{"formula": "monoclinic Zr4Mo4CN7", "sg": "Pm", "case": "neutral interstitial N, 32 atoms per supercell", "xc": "GAM", "average DOS within approximately ±0.4 eV of the Fermi level [states/eV per atom]": 0.359}
{"formula": "orthorhombic PdAu2Al6(100)", "sg": "Immm", "case": "film thickness 4.2 Å", "xc": "r²SCAN+SOC", "WF [eV]": 4.7}
{"formula": "Cu2Au3Sn", "sg": "P1", "xc": "PBEsol", "formation enthalpy [eV/atom]": 0.0}
{"formula": "InAl3GaP3As2", "sg": "Cm", "xc": "PBEsol", "calculated energy band gap [eV]": 1.4}
{"formula": "tetragonal Mg14AgIn", "sg": "P4/mmm", "xc": "r²SCAN-L", "average DOS within approximately ±0.4 eV of the Fermi level [states/eV per atom]": 0.420}
{"formula": "trigonal ScIn2N3", "sg": "P3m1", "xc": "LDA", "calculated largest energy gap near the Fermi level [eV]": 0.818, "calculated HOMO-LUMO gap [eV]": 0.818}
{"formula": "Ti6GeSi2", "sg": "P31m", "case": "Mn substituting for Ti (11-fold site), 1 in 18", "xc": "r²SCAN", "average DOS within approximately ±0.4 eV of the Fermi level [states/eV per atom]": 0.644, "spin polarisation near the Fermi level [%]": 10.14, "total spin moment ms of the cell [μB]": 1.843, "max. atomic spin moment ms [μB]": 3.606}
{"formula": "Hf2Cr3Ir", "sg": "P63/mmc", "case": "Ti substituting for Hf, 8.33% Ti", "xc": "HSE06", "average DOS within approximately ±0.4 eV of the Fermi level [states/eV per atom]": 0.649}